DFT results

Formula & Symmetry & Method & Result \\
\hline
BaMgAl$_{3}$ & I$\bar{4}$m2, #119 & PET-OMAD-S (machine-learned potential) & C$_{44}$ 40.08 GPa; ν$_{VRH}$ 0.216; polycrystalline longitudinal elastic wave velocity v$_{l}$ 5.155 km s⁻¹; v$_{t}$ (polycrystal) 3.102 km s⁻¹; Debye temperature Θ$_{D}$ from the average sound velocity 351.9 K \\
MgPt$_{6}$Sn & P4/mmm, #123 & MACE-MPA-0 (machine-learned potential) & C$_{44}$ 78.76 GPa; ν$_{VRH}$ 0.348; polycrystalline longitudinal elastic wave velocity v$_{l}$ 3.995 km s⁻¹; v$_{t}$ (polycrystal) 1.927 km s⁻¹; Debye temperature Θ$_{D}$ from the average sound velocity 255.3 K \\
WTi2TaC4 & R3m & MACE-MPA-0 (machine-learned potential) & C$_{44}$ 221.9 GPa; ν$_{VRH}$ 0.251; polycrystalline longitudinal elastic wave velocity v$_{l}$ 7.555 km s⁻¹; v$_{t}$ (polycrystal) 4.358 km s⁻¹; Debye temperature Θ$_{D}$ from the average sound velocity 658.3 K \\
Be2Mg2SeTe3 & P-4m2 & MACE-MPA-0+D3(BJ) (machine-learned potential) & C$_{44}$ 1.48 GPa; ν$_{VRH}$ 0.432; polycrystalline longitudinal elastic wave velocity v$_{l}$ 3.842 km s⁻¹; v$_{t}$ (polycrystal) 1.332 km s⁻¹; Debye temperature Θ$_{D}$ from the average sound velocity 153.3 K \\
Pb$_{2}$CdSnSe$_{4}$ & R3m, #160 & PET-OMat-S (machine-learned potential) & C$_{44}$ 20.60 GPa; ν$_{VRH}$ 0.346; polycrystalline longitudinal elastic wave velocity v$_{l}$ 3.104 km s⁻¹; v$_{t}$ (polycrystal) 1.505 km s⁻¹; Debye temperature Θ$_{D}$ from the average sound velocity 166.1 K \\
Ti$_{3}$Ge & Pm$\bar{3}$m, #221 & GGA-PBEsol & C$_{44}$ 95.59 GPa; free-carrier plasma energy averaged over all directions 3.781 eV; direction-averaged ρλ 10.59 10⁻¹⁶ Ω m²; ν$_{VRH}$ 0.344 \\
MgZnGe$_{2}$P$_{4}$ & I$\bar{4}$, #82 & PET-OMat-S (machine-learned potential) & C$_{44}$ 51.30 GPa; ν$_{VRH}$ 0.259; polycrystalline longitudinal elastic wave velocity v$_{l}$ 5.882 km s⁻¹; v$_{t}$ (polycrystal) 3.355 km s⁻¹; Debye temperature Θ$_{D}$ from the average sound velocity 399.0 K \\
NbIr$_{3}$Si$_{4}$ & R3, #146 & MACE-MPA-0 (machine-learned potential) & C$_{44}$ 68.42 GPa; ν$_{VRH}$ 0.342; polycrystalline longitudinal elastic wave velocity v$_{l}$ 5.154 km s⁻¹; v$_{t}$ (polycrystal) 2.525 km s⁻¹; Debye temperature Θ$_{D}$ from the average sound velocity 351.7 K \\
Cs$_{2}$TaSCl$_{5}$ & I4mm, #107 & PET-MAD-S 1.6+D3(BJ) (machine-learned potential) & C$_{44}$ 9.45 GPa; ν$_{VRH}$ 0.294; polycrystalline longitudinal elastic wave velocity v$_{l}$ 2.427 km s⁻¹; v$_{t}$ (polycrystal) 1.311 km s⁻¹; Debye temperature Θ$_{D}$ from the average sound velocity 140.4 K \\
ZnMn2SnO6 & R3 & PET-OMat-S (machine-learned potential) & C$_{44}$ 40.77 GPa; ν$_{VRH}$ 0.329; polycrystalline longitudinal elastic wave velocity v$_{l}$ 6.098 km s⁻¹; v$_{t}$ (polycrystal) 3.075 km s⁻¹; Debye temperature Θ$_{D}$ from the average sound velocity 456.9 K \\
HfMoWC$_{2}$ & R3m, #160 & SevenNet-0 (machine-learned potential) & C$_{44}$ 72.27 GPa; ν$_{VRH}$ 0.387; polycrystalline longitudinal elastic wave velocity v$_{l}$ 5.008 km s⁻¹; v$_{t}$ (polycrystal) 2.147 km s⁻¹; Debye temperature Θ$_{D}$ from the average sound velocity 308.8 K \\
CaPtGeH & P4/nmm, #129 & MACE-MPA-0 (machine-learned potential) & C$_{44}$ 45.03 GPa; ν$_{VRH}$ 0.280; polycrystalline longitudinal elastic wave velocity v$_{l}$ 3.711 km s⁻¹; v$_{t}$ (polycrystal) 2.051 km s⁻¹; Debye temperature Θ$_{D}$ from the average sound velocity 267.1 K \\
CaMg$_{5}$Sb$_{4}$ & P$\bar{3}$m1, #164 & PET-MAD-S 1.6 (machine-learned potential) & C$_{44}$ 20.13 GPa; ν$_{VRH}$ 0.289; polycrystalline longitudinal elastic wave velocity v$_{l}$ 4.203 km s⁻¹; v$_{t}$ (polycrystal) 2.288 km s⁻¹; Debye temperature Θ$_{D}$ from the average sound velocity 252.5 K \\
AlZr$_{4}$InC$_{2}$ & P$\bar{6}$m2, #187 & PET-MAD-S 1.6 (machine-learned potential) & C$_{44}$ 75.14 GPa; ν$_{VRH}$ 0.202; polycrystalline longitudinal elastic wave velocity v$_{l}$ 5.978 km s⁻¹; v$_{t}$ (polycrystal) 3.654 km s⁻¹; Debye temperature Θ$_{D}$ from the average sound velocity 459.1 K \\
MoRh$_{3}$Ga$_{2}$ & P4/mmm, #123 & PET-OMat-S (machine-learned potential) & C$_{44}$ 110.7 GPa; ν$_{VRH}$ 0.308; polycrystalline longitudinal elastic wave velocity v$_{l}$ 5.533 km s⁻¹; v$_{t}$ (polycrystal) 2.912 km s⁻¹; Debye temperature Θ$_{D}$ from the average sound velocity 400.1 K \\
TiZr$_{2}$Mo & Fm$\bar{3}$m, #225 & DFT-LDA & C$_{44}$ 14.62 GPa; ν$_{VRH}$ 0.436; polycrystalline longitudinal elastic wave velocity v$_{l}$ 4.650 km s⁻¹; v$_{t}$ (polycrystal) 1.563 km s⁻¹; Debye temperature Θ$_{D}$ from the average sound velocity 201.7 K \\